DFT results

compound  symmetry  system  method  remark  result
Sc2CF2  P-3m1  N-on-C substitution, optimal growth conditions for forming the defect  r2SCAN+rVV10 with HSE06 band edges  further charges may be stable  energy of formation for net charge +1 with the electron chemical potential at the VBM -1.76 eV
Ag2In2Se3S  C2  Sr on Ag's site, in the growth that favours it most  r2SCAN+rVV10 with HSE06 band edges  -  energy of formation for net charge +1 with the electron chemical potential at the VBM 0.55 eV; energy of formation for net charge 0 with the electron chemical potential at the VBM 1.70 eV
Ba2BiInS5  Cmc21  La-on-Ba substitution, 4a (0, 0.13, 0.37), allowed μ_i giving the lowest defect ΔH_f  r2SCAN+rVV10 with HSE06 band edges  -  energy of formation for net charge +1 with the electron chemical potential at the VBM -1.18 eV; energy of formation for net charge 0 with the electron chemical potential at the VBM 1.08 eV; energy of formation for net charge -1 with the electron chemical potential at the VBM 3.50 eV
(NH4)2Mg3(SO4)3(OH)2·2H2O  Cmc21  O vacancy, site 8b at 0.12 0.23 0.65, in equilibrium with the phases into which the crystal would decompose  r2SCAN+rVV10 with HSE06 band edges  further charges may be stable  energy of formation for net charge 0 with the electron chemical potential at the VBM 1.46 eV
In(SeO3)(OH)  P-1  Cl-on-O substitution, 2i site, fractional coordinates 0.35, 0.88, 0.31, growth regime where this defect forms most readily  r2SCAN with HSE06 band edges  -  energy of formation for net charge +1 with the electron chemical potential at the VBM -0.93 eV; energy of formation for net charge 0 with the electron chemical potential at the VBM 2.22 eV; energy of formation for net charge -1 with the electron chemical potential at the VBM 5.43 eV
ordered Ga0.5Al1.5O3  P-1  Mg-on-Al substitution, 2i site, fractional coordinates 0.32, 0.08, 0.68, growth regime where this defect forms most readily  r2SCAN with HSE06 band edges  further charges may be stable  energy of formation for net charge 0 with the electron chemical potential at the VBM 1.87 eV; energy of formation for net charge -1 with the electron chemical potential at the VBM 3.27 eV
CsYCdSe3  Cmcm  vacancy on the Cs sublattice, optimal growth conditions for forming the defect  r2SCAN+rVV10 with HSE06 band edges  further charges may be stable  energy of formation for net charge 0 with the electron chemical potential at the VBM 1.41 eV; energy of formation for net charge -1 with the electron chemical potential at the VBM 1.89 eV
Mg6ZrO8  Fm-3m  Mg on Zr's site, in the growth that favours it most  r2SCAN with HSE06 band edges  further charges may be stable; The perfect crystal gains by a distortion that a defect or a carrier set off in another calculation, so it is probably unstable at 0 K, and these numbers are for the undistorted form  energy of formation for net charge -1 with the electron chemical potential at the VBM 3.00 eV; energy of formation for net charge -2 with the electron chemical potential at the VBM 5.32 eV
Zr3O3N2  Cmcm  Dy-on-Zr substitution, 4c position, (x, y, z) = (0, 0.19, 0.25), growth chemical potentials minimizing the defect's E_form  r2SCAN with HSE06 band edges  further charges may be stable  energy of formation for net charge 0 with the electron chemical potential at the VBM 2.94 eV; energy of formation for net charge -1 with the electron chemical potential at the VBM 3.39 eV
Ba2TiS4  P21/m  Ba interstitial, optimal growth conditions for forming the defect  r2SCAN+rVV10 with HSE06 band edges  further charges may be stable  energy of formation for net charge +2 with the electron chemical potential at the VBM -0.69 eV; energy of formation for net charge +1 with the electron chemical potential at the VBM 1.76 eV
cubic Zn2Ti3O8  -  N-on-O substitution, 8c position, (x, y, z) = (0.39, 0.39, 0.39), growth chemical potentials minimizing the defect's E_form  r2SCAN with HSE06 band edges  further charges may be stable  energy of formation for net charge +3 with the electron chemical potential at the VBM -2.29 eV; energy of formation for net charge +2 with the electron chemical potential at the VBM -0.81 eV; energy of formation for net charge +1 with the electron chemical potential at the VBM 1.00 eV; energy of formation for net charge 0 with the electron chemical potential at the VBM 2.88 eV; energy of formation for net charge -1 with the electron chemical potential at the VBM 4.40 eV
BaSi2O5  Pnma  Ba interstitial, optimal growth conditions for forming the defect  r2SCAN with HSE06 band edges  further charges may be stable  energy of formation for net charge +2 with the electron chemical potential at the VBM -5.21 eV